DFT results

compound & symmetry & theory & Sommerfeld coefficient γ in r2SCAN [mJ/(mol K²)] \\
\hline
tantalum molybdenum nitride TaMoN & #129 & r2SCAN with the coupling to phonons & 2.29 \\